Calculated properties

r²SCAN+rVV10 run on α-cristobalite SiO₂(101) surface with 4.9 single silanol groups per nm², gain peak (mostly the N-H stretch of hydrogen-bonded NH2 bonded to Mo) in the infrared difference spectrum (after less before, reacting groups only, field normal to the surface, 20 cm-1 line width) of the step O-MoOCl3* + NH3 → O-MoOCl2(NH2)* + HCl (earlier: MoOCl4 binds at O-H and loses Cl as HCl), 1.6 nm² cell (remark: such values missed their lab check in r2SCAN+rVV10; the product may have lower forms) finished: wave number (harmonic) = 3276 cm^-1